Computed values

At the PBEsol level, a nanosheet of ordered Hf₀.₅Zr₀.₅S₂ (remark: doubtful) shows an effective mass of electrons of 0.45 m₀.

According to PBE, orthorhombic CsCu₂Cl₃ (Cmcm, no. 63) (under biaxial strain of +1.5% in the (001) plane) has an effective mass of electrons of 0.42 m₀.